DFT results

r2SCAN predicts that orthorhombic ordered ScSe0.75S0.25 in Cmmm has an Im ε_inter at ħω = 3 eV of 1.8 and an Im ε_inter at ħω = 5 eV of 8.3.

r2SCAN gives orthorhombic Y3Cu in Immm an Im ε_inter at ħω = 3 eV of 9.8 and an Im ε_inter at ħω = 5 eV of 5.5.